## monoclinic HfO₂, interstitial copper complexed with a substitutional carbon impurity at the oxygen site, charge 0, spin 1/2, on the O site with 4 Hf at a mean 2.20 Å, about C1 symmetry, nucleus: Hf with 6 O at 2.04 to 2.25 Å and 1 C at 2.33 Å, 2.33 Å from the atom with the most spin
PBEsol on HSE06 geometries results
net spin on the atom (in its Voronoi cell): 0.072 electrons

## zinc-blende ZnS in F-43m, interstitial Cu, with the pure elements as reservoirs
rev-vdW-DF2 with HSE06 band edges results
remark: a lower state may be missing; not checked against measurements
formation energy with Fermi level in mid gap: 1.58 eV
most stable charge with Fermi level in mid gap: 1 e

## Ti/Pd(111) (single adatom, B step, triangular microfacet)
transition-state theory on r2SCAN+rVV10 with PBEsol's prefactor results
remark: this method missed its lab check on barriers; the adatom is metastable, as it's lower once it enters or rearranges the surface; the slab's magnetism may be an artefact
rate per path of descending the step by a hop (25 °C): 1.4e-08 s⁻¹
rate per path of descending the step by a hop (100 °C): 0.00018 s⁻¹
rate per path of descending the step by a hop (250 °C): 8.3 s⁻¹
rate per path of descending the step by a hop (400 °C): 3200 s⁻¹

## reaction Ir(EtCp)* → Ir(cyclo[C(CH2CH2)CHCHCHCH])* + H* on Ir(100)
rev-vdW-DF2 results
remark: this method missed its lab check
activation barrier from the adsorbed reactant: 0.62 eV

## SiH2(NHtBu)2 adsorbed on hydroxylated bixbyite In2O3(111), with 3.4 bridging OH per nm², coverage 0.56 per nm², intact
ωB97M-V//r2SCAN+rVV10 results
remark: not checked against measurements; at best metastable, as a reacted form is lower in r2SCAN+rVV10
adsorption energy (negative if bound): -1.94 eV

## free-standing (001) slab of antipolar orthorhombic (Pbca) Hf₀.₅Zr₀.₅O₂ with 6 cation layers, 2 NH-for-O substitution(s) per 53 Å² surface cell on each side, layer-by-layer Hf/Zr ordering, indices of the 10.0 × 5.2 × 5.1 Å bulk cell
r2SCAN+rVV10 results
remark: not checked against measurements
mean bond length of N bound to 4 cations (inside the film): 2.10 Å
mean Bader charge of N bound to 4 cations (inside the film): -1.61 e

## polar o-phase (Pca21) HfO₂ (100) film with 6 layers of metal ions and vacuum on both sides, polar axis along c, 1×2 cell, no passivation, 1 Hf replaced by Ta and 1 O replaced by N per 51 Å² cell, dopants in the second cation layer from the surface
r2SCAN+rVV10 results
remark: not checked against measurements; the doped film is only metastable; the k-mesh can miss a band edge
ionisation energy (face near the dopants): 7.55 eV
ionisation energy (far face): 7.67 eV
electron affinity (face near the dopants): 3.56 eV
electron affinity (far face): 3.68 eV
calculated band gap (counting any surface states): 3.99 eV

## interstitial O at the Σ5 (310)[001] symmetric tilt grain boundary in θ-CuAl2, 1.1 solute atoms per nm²
RPBE results
remark: not checked against measurements; may include another fault beside the boundary
segregation energy from the same sort of site in bulk CuAl2 (negative if bound) (most stable site): -0.17 eV

## α-Ga₂O₃, substitutional zinc impurity at the gallium site, net charge: +1, number of unpaired electrons: 2
HSE06 (partly with r2SCAN force constants) + T-matrix results
remark: not checked against measurements; the defect's scattering is probably a little low; a charged defect's resonance can depend on the cell's size; leaves out scattering by the defect's spin or reorientation; the change in the bonds probably reaches beyond the atoms calculated
lowest resonant phonon-scattering frequency (sharp or broad, from the scattering phase shifts): 3.3 THz

## RuSi in No. 221, biaxial tension, εxx = εyy, σzz = 0, z ⊥ (100)
DFT (r2SCAN) results
remark: past the first instability in r2SCAN
shortest Ru-Si distance (among the unstrained crystal's neighbours, at the highest stress): 2.72 Å
longest Ru-Si distance (among the unstrained crystal's neighbours, at the highest stress): 2.72 Å

## InGaZnO₄ with an amorphous structure, Ga atom (bonded to 4 O; 2.72 Å from the defect) at an O vacancy (charge +2; the missing O was bonded to 1 In and 2 Zn; nearest metals Zn at 2.0 Å, In at 2.2 Å, Zn at 2.4 Å, Ga at 2.7 Å and Ga at 2.7 Å)
LAK on r2SCAN geometries results
remark: such values missed their lab check; a learned potential made the glass; the sign means little, as η is near 1
quadrupole coupling C_Q of ⁷¹Ga: 14.9 MHz

## β-PbF₂(111) slab, reaction Pb(C2H5)* + F* → Pb vacancy + PbF(C2H5)(g) at a top Pb atom (originally bonded to 7 F), 1.35 nm² surface cell
RPBE//r2SCAN+rVV10 results
remark: not checked against measurements; may include a rearrangement of the surface; the vacancy's form may be peculiar to r2SCAN+rVV10
desorption energy of the etch product: 0.34 eV

## perovskite SrZrO₃ with 1 Zr replaced by Si in a supercell of 8 formula units, SG R3̄, σij = 0, pseudocubic a ≤ b ≤ c
DFT (LDA) results
remark: not checked against measurements
lattice constant a: 4.004 Å
lattice constant b: 4.004 Å
lattice constant c: 4.004 Å
volume per formula unit: 64.17 Å³
mean bond angle at the anions that join octahedra: 159.2 degrees
largest deviation of a cell angle from 90°: 0.1 degrees

## bare Mo(110) surface, band of the symmetric C-H stretch of CH3 bonded to three Mo (one mode per cell) at the reacting site after the step NMe2* → NMe* + CH3* (earlier: NMe2 is adsorbed alone), cell area 1.1 nm²
r2SCAN+rVV10 results
remark: not checked against measurements; the product may have lower forms
infrared intensity (per cell, field normal to the surface): 0.4 km/mol

## Sn-O bond breaking by F⁻(aq) in SnO₂ modeled as a SnF₃-OSn(OH)₃ cluster, 1 M etchant, 3 more waters treated explicitly, bond from the metal to the incoming group forms first
r2SCAN-D4/SMD//B3LYP-D4 results
remark: this method missed its lab check; the change with temperature is unreliable; rough, as its top isn't a saddle; the metal has fewer neighbors than in many solids, so may react far more easily than its film; the metal may hold too few waters; ωB97M-V's barriers on metals are below measured ones; forms with a further bridge, which can be much lower, were left out
log10 of the Eyring rate per bond in s⁻¹ (80 °C, 1 mol/L of etchant): 0.8

## amorphous gallium zinc oxide with an atomic Ga:Zn ratio of 1:5, Zn atom (bonded to 4 O at 1.90 to 2.07 Å), pristine structure from quench run 7
LAK on r2SCAN geometries results
remark: such values missed their lab check; a learned potential made the glass
quadrupole coupling C_Q of ⁶⁷Zn: 23.9 MHz